Formula & Symmetry & System & Theory & Result \\
\hline
V7Ag & Im-3m & - & DFT (LDA) & density of states within about 0.2 eV of the Fermi level 1.267 states/eV per atom \\
C2 Ge1 P1 Ti4 & P-6m2 & +1% uniaxial strain along [11-20] & DFT (PBEsol) & density of states within about 0.2 eV of the Fermi level 0.387 states/eV per atom; energy relative to the unstrained cell 1.023 meV/atom; uniaxial stress, positive in tension 2.590 GPa \\
Cu3Au-type Ni$_{3}$Sn & - & - & r²SCAN+SOC & density of states within about 0.2 eV of the Fermi level 0.680 states/eV per atom \\
Ag1 Al2 La1 Pt2 & P-3m1 & on the lattice of MgLaPt2Al2 & DFT (LDA) & density of states within about 0.2 eV of the Fermi level 0.545 states/eV per atom \\
Ba1 Ir1 Mg1 Sr1 & R3m & - & OFR2 & density of states within about 0.2 eV of the Fermi level 0.771 states/eV per atom \\
Ti4AuAl3 & P4/mmm & on the lattice of Ti4AuIn3 & DFT (r2SCAN) & density of states within about 0.2 eV of the Fermi level 0.962 states/eV per atom \\
Ag1 Hf1 Zr1 & P4/mmm & - & DFT (PBEsol) & density of states within about 0.2 eV of the Fermi level 0.521 states/eV per atom; shear modulus (Hill average) 48.84 GPa; Young's modulus (Hill average) 128.9 GPa; energy relative to the P4/nmm structure -0.39 meV/atom; Poisson's ratio (Hill average) 0.319; longitudinal speed of sound in a polycrystal 4.219 km/s \\
Ge1 Si3 Sn4 & P3m1 & at 2 GPa & DFT (PBEsol) & density of states within about 0.2 eV of the Fermi level 0.281 states/eV per atom \\